Computed values

| compound | symmetry | system | method | calculated band gap [eV] |
|---|---|---|---|---|
| CuY2As2(11-20) surface | #194 | 4.1 Å thick film | PBEsol | 0.00 |
| NbMoN | P4/nmm | (100) surface, 7.7 Å film | HISS | 0.00 |